DFT results

elpasolite Cs₂LiLaCl₆ / a search for hops corrected in HSE06 (with a learned potential, which alone relaxed some or all structures) / migration barrier for Cl by vacancies along the easiest path, by HSE06 0.434 eV